First-principles data

RuSn2 (space group I4/mcm) by MS0 -> average DOS within approximately ±0.4 eV of the Fermi level 0.636 states/eV per atom
Ag2 Co3 Cu3 (space group Cm), neutral Cu-on-Co antisite defect (next to 2 Ag, 4 Co and 6 Cu), 24-atom simulation cell by HSE06 hybrid DFT (remark: doubtful: the cells may be in different spin or electronic states, so their differences needn't come from the stated change) -> average DOS within approximately ±0.4 eV of the Fermi level 0.256 states/eV per atom, spin polarization ratio near the Fermi energy -18.06 %, net μ_spin per cell 15.54 μB, largest local magnetic moment (spin contribution) 2.078 μB
V3Co2Ga2 (space group R-3m), Mo substituting for V (next to 4 Co, 6 Ga and 4 V), 1 in 12 by BEEF-vdW -> average DOS within approximately ±0.4 eV of the Fermi level 0.917 states/eV per atom, spin polarization ratio near the Fermi energy 19.10 %, net μ_spin per cell 8.986 μB, largest local magnetic moment (spin contribution) 0.843 μB
Fe9 Sc1 W2 (space group R-3m), neutral Fe monovacancy (12-fold site), 36-atom simulation cell by r2SCAN meta-GGA -> average DOS within approximately ±0.4 eV of the Fermi level 0.728 states/eV per atom, spin polarization ratio near the Fermi energy -4.54 %, net μ_spin per cell 59.17 μB, largest local magnetic moment (spin contribution) 2.662 μB